When As2Mg3O8 in I-4 is calculated with DFT-r2SCAN, the elastic constant (C11) is 225 GPa, the elastic constant (C12) is 93.3 GPa, the elastic constant (C13) is 81.2 GPa, the elastic constant (C33) is 141 GPa, the elastic constant (C44) is 67.1 GPa and the elastic constant (C66) is 73.8 GPa.